Calculated properties

step in which adsorbed AlI2 and adsorbed CoCl2 react to give adsorbed AlClI2 and adsorbed CoCl on Al/Co-terminated CoAl(110) | harmonic transition-state theory on RPBE//rev-vdW-DF2 (remark: an adsorbate has partly split; the program warned about an electronic state; close to its periodic image, so may depend on the cell's size; only an estimate, as no saddle converged; further bonds break past the saddle) | log10 of the backward rate constant in s⁻¹ (300 °C, per site at unit coverages) 4.4
Ga dangling bond (backed by two As and one O) with Si in place of the Ga near the interface of Al2O3 on cation-terminated In0.5Ga0.5As(001), 0.4 Å into the In0.5Ga0.5As from interface 1, the upper cation-terminated (001) face of In0.5Ga0.5As against Al2O3 | r²SCAN (remark: one site in one model; shallow levels aren't counted; the defect moves or rebonds away from this site) | stable charge with the Fermi level at the VBM of In0.5Ga0.5As 1 e | stable charge with the Fermi level at the CBM of In0.5Ga0.5As 0.00 e
SiCl3N(CH3)2* dissociation to N(CH3)2* + SiCl3* on NbSi2(10-12)-Si | RPBE//rev-vdW-DF2 | energy of the transition state relative to the gas-phase reactant 2.00 eV
organosilicate glass (SiCOH) with 25% of the bridging O atoms replaced by CH2 (Si32C16O48H32 supercell), one NH3 molecule | r²SCAN+rVV10 (remark: not checked against measurements; the glass is a bond-switching model; in some cells a lower path may be missing, or the top is approximate, as no saddle converged, or what the saddle joins is unconfirmed) | barrier to permeation (highest point of the easiest path through the glass, relative to the free gas, median over 5 cells) 0.27 eV | barrier to permeation with zero-point energy (highest point of the easiest path through the glass, relative to the free gas, median over 5 cells) 0.36 eV | barrier to diffusion (highest point of the easiest path through the glass, relative to the lowest site, median over 5 cells) 0.75 eV | barrier to diffusion with zero-point energy (highest point of the easiest path through the glass, relative to the lowest site, median over 5 cells) 0.79 eV